Calculated properties

TASK on r2SCAN geometries run on β-Ga2O3 (C2/m) with V on 1.67% of the Ga sites (6.3×10²⁰ cm⁻³), periodic array of neutral dopants, site beside 6 O, at the undoped r2SCAN lattice, no spin-orbit coupling (remark: not checked against measurements) finished: band-center energy of the second-lowest V d level in the minority-spin conduction band, referenced to the VBM = 6.38 eV, E_min − E_VBM of the second-lowest minority-spin V d level in the conduction band = 6.18 eV, upper edge of the second-lowest minority-spin V d level in the conduction band relative to the VBM = 6.63 eV, vanadium (V) d level filling, second-lowest minority-spin level in the conduction band = 0.0 %, localisation on V of the next-to-lowest minority-spin V d level in the conduction band = 67 %